First-principles data

Cs2Mg2S3 [C2/m] was studied in r2SCAN+rVV10, where its mean atoms-in-molecules (AIM) charge on Cs equals 0.79 e, its mean atoms-in-molecules (AIM) charge on Mg equals 1.67 e and its mean atoms-in-molecules (AIM) charge on S equals -1.64 e.